Simulation summary

At the hybrid DFT (HSE06) level, FePb$_{2}$Se$_{2}$Te [P3m1, No. 156] shows a maximum atom-resolved spin moment of 3.474 μB. At the B3LYP+D3(BJ)-ATM level, GdScO$_{3}$ (gadolinium scandate) [P3m1, No. 156] (1 + 1 superlattice) shows a maximum atom-resolved spin moment of 6.834 μB. At the WC level, a two-dimensional (2D) nanosheet of VTe$_{2}$ (vanadium ditelluride) (two layers, turned 180°, Te over V) shows a maximum atom-resolved spin moment of 0.942 μB. At the RPBE level, EuCd2SbAs [P3m1] (1 + 1 superlattice) shows a maximum atom-resolved spin moment of 6.989 μB. According to HSEsol, a two-dimensional (2D) nanosheet of FeI$_{2}$ (iron(II) iodide) has a maximum atom-resolved spin moment of 3.565 μB. According to DFT-PBEsol, AgCo$_{3}$ [P6$_{3}$/mmc, No. 194] has a maximum atom-resolved spin moment of 1.808 μB. At the TPSS level, CdMnCu$_{2}$K$_{2}$S$_{4}$ [P$\bar{4}$m2, No. 115] (1 + 1 superlattice) shows a maximum atom-resolved spin moment of 4.083 μB. According to DFT-PBE, TiGaAl2As4 [P-4m2] has a maximum atom-resolved spin moment of 0.784 μB.